First-principles data

- Ba2BeF6 in Fm-3m: HSE06 hybrid DFT net magnetic moment μ 0.00 Bohr magnetons per atom
- InGeTe₃ in R-3: r2SCAN meta-GGA net magnetic moment μ 0.00 Bohr magnetons per atom
- NiMgN in P-6m2: r2SCAN+rVV10 (remark: the magnetic order is undecided) net magnetic moment μ 0.00 Bohr magnetons per atom
- AsBrCl₄ in P-43m: rev-vdW-DF2 net magnetic moment μ 0.00 Bohr magnetons per atom
- Bi₂O₂BrCl₃ in Cm: r2SCAN meta-GGA net magnetic moment μ 0.00 Bohr magnetons per atom
- BaLi₂GeSe₄ in I-42m: r2SCAN+rVV10 net magnetic moment μ 0.00 Bohr magnetons per atom
- Ti₃Sc₂Ca₃O₁₂ in Ia-3d: r2SCAN meta-GGA net magnetic moment μ 0.00 Bohr magnetons per atom
- Ba₉H₄F₁₄ in I4mm: r2SCAN meta-GGA net magnetic moment μ 0.00 Bohr magnetons per atom
- NbO₂I in P2₁/m: HSE06+D3 net magnetic moment μ 0.00 Bohr magnetons per atom
- ZrK₄Te₃Se in Pnma: r2SCAN+rVV10 net magnetic moment μ 0.00 Bohr magnetons per atom
- Li2MgZnSb2 in Pmc21: HSE06 hybrid DFT net magnetic moment μ 0.00 Bohr magnetons per atom
- CaNbO₄H in P2₁: r2SCAN meta-GGA net magnetic moment μ 0.00 Bohr magnetons per atom